| crystal | space group | theory | heat of formation [eV/atom] |
|---|---|---|---|
| CsSr2O6I | R-3 | r2SCAN+D4 | -1.92 |